Simulation summary

Compound, Case, Functional, Remark, Initial-state O 1s binding-energy shift (relative to its element's mean in the defect-free film) [eV], Initial-state O 1s binding-energy shift (relative to the same atom without the defect) [eV]
amorphous In-Ga-Zn oxide (In:Ga:Zn = 3:1:1), "O atom (bonded to 3 In and 1 Zn; 3.59 Å from the defect) at an O vacancy with one H 2.9 Å away (charge -1; as H on metal; the missing O was bonded to 2 In, 1 Ga and 1 Zn; the metals nearest to the vacant site are In at 1.4 Å, Ga at 1.7 Å, In at 2.5 Å, Zn at 2.5 Å and In at 3.6 Å)", DFT-r2SCAN, "not checked against measurements; a learned potential made the glass; metals trap two of the electrons, and in HSE06 such forms are almost never as stable as charge +1; without the cell's charged background, about 0.2 eV higher per unit of positive charge; with the core hole its sign may differ", -0.50, -0.15
a-InGaZnO4 (cooling rate 3 K/ps), "O atom (bonded to 2 In and 2 Zn; 3.35 Å from the defect) at interstitial H (charge +1; as a hydroxyl; nearest metals Ga at 2.5 Å, In at 2.7 Å, Ga at 2.9 Å, In at 3.1 Å and Zn at 3.1 Å)", DFT-r2SCAN, "not checked against measurements; a learned potential made the glass; without the cell's charged background, about 0.2 eV higher per unit of positive charge; with the core hole its sign may differ", 0.15, 0.02
amorphous Ga-Zn mixed oxide with a molar Ga-to-Zn ratio of 2:1, "O atom (bonded to 2 Ga and 1 Zn; 3.41 Å from the defect) at interstitial H (charge -1; as H on metal; nearest metals Zn at 1.7 Å, Zn at 1.7 Å, Ga at 2.5 Å, Ga at 3.1 Å and Ga at 3.3 Å)", DFT-r2SCAN, "not checked against measurements; a learned potential made the glass; usually not the lowest form at this charge; includes a lasting rearrangement of the glass; without the cell's charged background, about 0.2 eV higher per unit of positive charge; with the core hole its sign may differ", -0.19, -0.05
amorphous indium gallium zinc oxide with an atomic ratio of In:Ga:Zn = 1:2:1, "O atom (neighbours Ga at 1.94 Å (which has 4 O), Ga at 2.12 Å (5 O), In at 2.15 Å (6 O), In at 2.30 Å (4 O); 2.18 Å from the defect) at an O vacancy with one H 3.5 Å away (charge -1; as H on metal; the missing O was bonded to 1 In and 2 Ga; the metals nearest to the vacant site are In at 1.5 Å, Ga at 1.7 Å, In at 2.6 Å, Ga at 2.9 Å and Ga at 3.2 Å)", DFT-r2SCAN, "not checked against measurements; a learned potential made the glass; metals trap two of the electrons, and in HSE06 such forms are almost never as stable as charge +1; without the cell's charged background, about 0.2 eV higher per unit of positive charge; with the core hole its sign may differ", -0.98, -1.02
amorphous In-Zn mixed oxide with a molar In-to-Zn ratio of 1:1, "O atom (bonded to 2 In and 2 Zn; 2.55 Å from the defect) at an O vacancy (charge +2; the missing O was bonded to 4 In; nearest metals In at 2.2 Å, In at 2.3 Å, In at 2.4 Å, In at 2.8 Å and Zn at 3.2 Å)", DFT-r2SCAN, "not checked against measurements; a learned potential made the glass; without the cell's charged background, about 0.2 eV higher per unit of positive charge; with the core hole its sign may differ", -0.13, 0.37
amorphous In-Ga mixed oxide with a molar In-to-Ga ratio of 1:5, "O atom (bonded to 3 Ga; 2.67 Å from the defect) at an O vacancy (charge +2; the missing O was bonded to 1 In and 2 Ga; nearest metals In at 1.9 Å, Ga at 2.0 Å, Ga at 2.6 Å, Ga at 2.7 Å and In at 3.3 Å)", DFT-r2SCAN, "not checked against measurements; a learned potential made the glass; includes a lasting rearrangement of the glass; without the cell's charged background, about 0.2 eV higher per unit of positive charge; with the core hole its sign may differ", 0.44, 0.60
amorphous indium gallium zinc oxide with an atomic ratio of In:Ga:Zn = 1:4:1, "O atom (bonded to 1 In and 2 Ga; 3.82 Å from the defect) at an O vacancy holding one H (charge +1; as H on metal; the missing O was bonded to 1 In and 2 Ga; nearest metals Ga at 1.8 Å, Ga at 1.9 Å, In at 2.4 Å, Ga at 3.2 Å and Ga at 3.5 Å)", DFT-r2SCAN, "not checked against measurements; a learned potential made the glass; without the cell's charged background, about 0.2 eV higher per unit of positive charge; with the core hole its sign may differ", -0.28, 0.07
amorphous In-Zn oxide (In:Zn = 2:1), "O atom (bonded to 4 In; 2.94 Å from the defect) at an O vacancy holding one H (charge +1; as H on metal; the missing O was bonded to 4 In; nearest metals In at 1.9 Å, In at 2.4 Å, In at 2.4 Å, In at 2.8 Å and Zn at 3.5 Å)", DFT-r2SCAN, "not checked against measurements; a learned potential made the glass; without the cell's charged background, about 0.2 eV higher per unit of positive charge; with the core hole its sign may differ", 0.32, 0.20
amorphous indium gallium zinc oxide with an atomic ratio of In:Ga:Zn = 1:3:6, "O atom (bonded to 2 Ga and 1 Zn; 3.24 Å from the defect) at interstitial H (charge -1; as a hydroxyl; nearest metals Zn at 2.4 Å, In at 2.6 Å, Ga at 2.6 Å, Ga at 2.6 Å and Zn at 2.7 Å)", DFT-r2SCAN, "not checked against measurements; a learned potential made the glass; metals trap two of the electrons, and in HSE06 such forms are almost never as stable as charge +1; without the cell's charged background, about 0.2 eV higher per unit of positive charge; with the core hole its sign may differ", 0.19, -0.26
amorphous In-Zn mixed oxide with a molar In-to-Zn ratio of 5:1, "O atom (of a hydroxyl; neighbours In at 2.12 Å (which has 5 O), In at 2.21 Å (6 O); H at 0.993 Å; 0.99 Å from the defect) at interstitial H (charge +1; as a hydroxyl; nearest metals In at 2.6 Å, In at 2.7 Å, In at 2.8 Å, In at 2.9 Å and In at 3.1 Å)", DFT-r2SCAN, "not checked against measurements; a learned potential made the glass; without the cell's charged background, about 0.2 eV higher per unit of positive charge; with the core hole its sign may differ", 0.58, 0.89
amorphous In-Zn oxide (In:Zn = 1:3), "O atom (neighbours Zn at 1.89 Å (which has 3 O), Zn at 1.91 Å (4 O), Zn at 1.92 Å (4 O); 2.89 Å from the defect) at an O vacancy holding one H (charge -1; as H on metal; the missing O was bonded to 1 In and 3 Zn; nearest metals Zn at 1.5 Å, Zn at 1.9 Å, In at 2.2 Å, Zn at 2.7 Å and Zn at 2.9 Å)", DFT-r2SCAN, "not checked against measurements; a learned potential made the glass; it may ionize in a larger cell; metals trap two of the electrons, and in HSE06 such forms are almost never as stable as charge +1; without the cell's charged background, about 0.2 eV higher per unit of positive charge; with the core hole its sign may differ", -0.19, -0.47
amorphous In-Ga-Zn oxide (In:Ga:Zn = 2:3:1), "O atom (bonded to 1 In and 2 Ga; 3.92 Å from the defect) at an O vacancy holding one H (charge -1; as H on metal; the missing O was bonded to 3 In; nearest metals In at 1.8 Å, In at 2.3 Å, In at 2.5 Å, Zn at 2.9 Å and Ga at 3.0 Å)", DFT-r2SCAN, "not checked against measurements; a learned potential made the glass; metals trap two of the electrons, and in HSE06 such forms are almost never as stable as charge +1; without the cell's charged background, about 0.2 eV higher per unit of positive charge; with the core hole its sign may differ", 0.17, -0.08
amorphous indium gallium zinc oxide with an atomic ratio of In:Ga:Zn = 5:1:6, "O atom (bonded to 2 In and 2 Zn; 3.64 Å from the defect) (the higher in shift of 2 such) at an O vacancy with one H 3.2 Å away (charge -1; as H on metal; the missing O was bonded to 1 In, 1 Ga and 1 Zn; the metals nearest to the vacant site are In at 1.7 Å, In at 2.0 Å, In at 2.3 Å, Zn at 2.3 Å and Zn at 3.7 Å)", DFT-r2SCAN, "not checked against measurements; a learned potential made the glass; the structure isn't a minimum in HSE06; metals trap two of the electrons, and in HSE06 such forms are almost never as stable as charge +1; without the cell's charged background, about 0.2 eV higher per unit of positive charge; with the core hole its sign may differ", 0.54, 0.14
amorphous Ga-Zn mixed oxide with a molar Ga-to-Zn ratio of 1:1, "O atom (bonded to 1 Ga and 3 Zn; 3.95 Å from the defect) at interstitial H (charge +1; as a hydroxyl; nearest metals Zn at 2.2 Å, Zn at 2.5 Å, Ga at 2.7 Å, Zn at 2.7 Å and Ga at 2.8 Å)", DFT-r2SCAN, "not checked against measurements; a learned potential made the glass; includes a lasting rearrangement of the glass; without the cell's charged background, about 0.2 eV higher per unit of positive charge; with the core hole its sign may differ", 0.30, 0.04
amorphous indium gallium zinc oxide with an atomic ratio of In:Ga:Zn = 10:1:1, "O atom (of a hydroxyl; neighbours Zn at 2.14 Å (which has 4 O), In at 2.24 Å (6 O), In at 2.38 Å (6 O); H at 0.988 Å; 0.99 Å from the defect) at interstitial H (charge -1; as a hydroxyl; nearest metals In at 2.6 Å, In at 2.6 Å, In at 2.8 Å, In at 2.9 Å and Zn at 2.9 Å)", DFT-r2SCAN, "not checked against measurements; a learned potential made the glass; metals trap two of the electrons, and in HSE06 such forms are almost never as stable as charge +1; includes a lasting rearrangement of the glass; without the cell's charged background, about 0.2 eV higher per unit of positive charge; with the core hole its sign may differ", 0.59, 0.49
amorphous In-Ga mixed oxide with a molar In-to-Ga ratio of 2:1, "O atom (bonded to 2 In and 1 Ga; 3.46 Å from the defect) at interstitial H (charge -1; as H on metal; nearest metals Ga at 1.6 Å, In at 2.5 Å, In at 2.8 Å, In at 3.0 Å and Ga at 3.2 Å)", DFT-r2SCAN, "not checked against measurements; a learned potential made the glass; usually not the lowest form at this charge; without the cell's charged background, about 0.2 eV higher per unit of positive charge; with the core hole its sign may differ", -0.46, -0.05
amorphous In-Zn mixed oxide with a molar In-to-Zn ratio of 1:2, "O atom (bonded to 4 Zn; 2.98 Å from the defect) at an O vacancy (charge +2; the missing O was bonded to 4 Zn; nearest metals Zn at 2.0 Å, Zn at 2.4 Å, Zn at 2.8 Å, Zn at 2.8 Å and Zn at 3.1 Å)", DFT-r2SCAN, "not checked against measurements; a learned potential made the glass; includes a lasting rearrangement of the glass; without the cell's charged background, about 0.2 eV higher per unit of positive charge; with the core hole its sign may differ", 0.80, 0.40
amorphous In-Zn mixed oxide with a molar In-to-Zn ratio of 1:5, "O atom (bonded to 4 Zn; 3.47 Å from the defect) at interstitial H (charge -1; as H on metal; nearest metals Zn at 1.6 Å, Zn at 1.7 Å, Zn at 2.9 Å, Zn at 3.2 Å and Zn at 3.2 Å)", DFT-r2SCAN, "not checked against measurements; a learned potential made the glass; usually not the lowest form at this charge; includes a lasting rearrangement of the glass; without the cell's charged background, about 0.2 eV higher per unit of positive charge; with the core hole its sign may differ", 0.16, 0.04
amorphous In-Ga oxide (In:Ga = 1:2), "O atom (bonded to 1 In and 3 Ga; 3.88 Å from the defect) at an O vacancy (charge +2; the missing O was bonded to 3 In and 1 Ga; nearest metals Ga at 2.3 Å, In at 2.3 Å, In at 2.4 Å, In at 2.7 Å and Ga at 2.9 Å)", DFT-r2SCAN, "not checked against measurements; a learned potential made the glass; without the cell's charged background, about 0.2 eV higher per unit of positive charge; with the core hole its sign may differ", 0.37, 0.07
amorphous In-Ga-Zn oxide (In:Ga:Zn = 1:3:2), "O atom (bonded to 2 Ga and 1 Zn; 3.66 Å from the defect) at an O vacancy holding two H (charge +2; as one H on metal and a hydroxyl; the missing O was bonded to 2 Ga and 2 Zn; nearest metals Zn at 1.5 Å, Ga at 1.9 Å, Zn at 2.2 Å, Ga at 2.3 Å and Ga at 3.3 Å)", DFT-r2SCAN, "not checked against measurements; a learned potential made the glass; without the cell's charged background, about 0.2 eV higher per unit of positive charge; with the core hole its sign may differ", 0.02, 0.04